Simulation summary

According to ωB97M-V//r2SCAN+rVV10, the reaction Mo(CO)6 → Mo(CO)5* + CO at a full inhibitor layer of methanethiol (bound by MeSH + OH* → CH3S* + H2O; 4.5 per nm²) on a-Al2O3 with an OH site density of 7.2 sites/nm² (simulation cell cross-section 1.11 nm²) (remark: not checked against measurements; from a constrained structure, not a true saddle; one patch of a glass that a learned potential made; the slab has a lower form) has an apparent barrier (transition state vs. separated reactants) of 2.14 eV and an E_a from the adsorbed state of 2.90 eV.

According to rev-vdW-DF2//r2SCAN+rVV10, the reaction O-H* + MoO2Cl2 → O-MoO2Cl* + HCl at a full inhibitor layer of trimethoxy(propyl)silane (bound by Si(nPr)(OMe)3 + H* → SiC5H13O2* + CH4O; 0.7 per nm²) on methylated amorphous SiO2 with 2.8 Si-CH3/nm² and 1.4 OH/nm² (model of SiOCH) (simulation cell cross-section 1.45 nm²) (remark: not checked against measurements; one patch of a glass that a learned potential made; the slab may have a lower form) has an apparent barrier (transition state vs. separated reactants) of 0.70 eV, an E_a from the adsorbed state of 1.13 eV, a reaction energy to the adsorbed products, relative to the separated reactants of 0.05 eV and a reaction energy including product desorption, relative to the separated reactants of 0.41 eV.